Calculated properties

We ran DFT-LDA on Br_Se in hexagonal SnHf4C2Se in P-6m2, No. 187 (1 in every 4 substituted) and found that its density of states within about 0.4 eV of the Fermi level is 0.309 states/eV per atom.
We ran r2SCAN+rVV10 on a free-standing 2D crystal of rhombohedral SnAsTe3 in R3m, No. 160 (layer count 1) and found that its mean distance to the nearest neighbour is 2.899 Å, its height between the outermost atoms is 7.138 Å and its lattice constant a is 4.103 Å.